Formula, Case, Method, Remark, I_IR per cell (E ⊥ surface) [km/mol]
α-cristobalite SiO2(101) surface with 4.9 single silanol groups per nm², "band of the antisymmetric C-H stretch of CH2 bonded to C and Mo (mixed with the antisymmetric C-H stretch of CH3 bonded to C; one mode per cell) at the reacting site after the step O-MoCl4* + AlEt3 → O-MoEtCl3* + AlEt2Cl (earlier: MoCl5 binds at O-H and loses Cl as HCl), 1.6 nm² surface cell", rev-vdW-DF2, not checked against measurements; the product may have lower forms, 0.0